{"compound": "amorphous InGaZnO4 of low density (5.24 g/cm³)", "system": "O atom (bonded to 1 Ga and 3 Zn at 1.85 to 2.43 Å), defect-free, quenched sample 3", "method": "DFT (r2SCAN)", "remark": "such values missed their lab check; a learned potential made the glass", "C_Q (e²qQ/h) of ¹⁷O [MHz]": 4.13, "electric-field-gradient (EFG) asymmetry η": 0.30}